Calculated properties

r2SCAN+rVV10 gives the etch step (*NH)2(*O)SiF + H(g) → (*NH)(*O)SiHF + *NH• (H• breaking the Si-N back bond, from the Si side; NH in place of two of the site's O neighbours) on α-cristobalite SiO2(101) with 4.9 Q3 silanols per nm² (1.63 nm² slab cell) a Bader charge of the reacting Si atom at the transition state of 3.20 e, a Bader charge of the reacting N atom at the transition state of -1.23 e and a Bader charge of the reacting H atom at the transition state of -0.67 e.
r2SCAN+rVV10 predicts that the reaction [C4H7O2]* + HfCl4 → Cl* + [C4H7O2]HfCl3 at a full inhibitor layer of butanoic acid (bound by nPrCOOH + NH2* → C4H7O2* + NH3; 4.3 per nm²), less one molecule per cell, on amorphous Si3N4 with 4.3 NH2 and 4.3 NH per nm² (1.16 nm² cell) (remark: an unconfirmed saddle; one patch of a glass that a learned potential made; the slab has a lower form) has a Bader charge of the reacting Si atom at the transition state of 3.11 e, a Bader charge of the reacting O atom at the transition state of -1.32 e, a Bader charge of the reacting Hf atom at the transition state of 2.53 e and a Bader charge of the reacting Cl atom at the transition state of -0.65 e.